Ta2CuAl5 intermetallic (#123) by r²SCAN -> lattice constant a 3.804 Å, lattice constant c 8.547 Å, density 7.523 g/cm³, mean distance to the nearest neighbour 2.690 Å
nickel nitride (Ni3N) (#182) by GGA-PBEsol -> lattice constant a 4.547 Å, lattice constant c 4.238 Å, density 8.320 g/cm³, mean distance to the nearest neighbour 1.857 Å [experimental value: a = 4.616, c = 4.298 Å (hexagonal); Ni3N (hexagonal, P6322): density 7.66 g/cm³]
BeTe (F-43m) by GGA-PBEsol -> lattice constant a 5.612 Å, density 5.134 g/cm³, mean distance to the nearest neighbour 2.430 Å, mean distance from Te to its 4 nearest neighbours 2.430 Å [experimental value: a = 5.626 Å (sphalerite, 298 K), density 5.09 g/cm³ (zincblende, calculated (X-ray) density)]
Mo (Im-3m), at 5 GPa by GGA-PBEsol -> lattice constant a 3.109 Å, density 10.60 g/cm³, mean distance to the nearest neighbour 2.693 Å, shortest distance from Mo to its first shell of neighbours 2.693 Å, longest distance from Mo to its first shell of neighbours 2.693 Å, change in volume -1.692 % [experimental value: Mo (Im-3m) at ambient pressure: density 10.22 g/cm³ (at STP); Mo (bcc, Im-3m) at ambient pressure: a = 3.147 Å (293 K)]